DD-RSH-CAM predicts that C_Te in monoclinic As2Te3 (on the 4i site with 3 As neighbours at a mean 2.80 Å) (remark: this charge state isn't settled) has a nearest-neighbour distance d_NN of C (neighbour: As), charge -2 of 1.90 Å and a C off-site displacement, q = -2 of 0.90 Å. DD-RSH-CAM gives C on In's site in In3AlAs4 (P-43m) (an ordered alloy) a nearest-neighbour distance d_NN of C (neighbour: As), charge +1 of 2.09 Å and a C off-site displacement, q = +1 of 0.03 Å.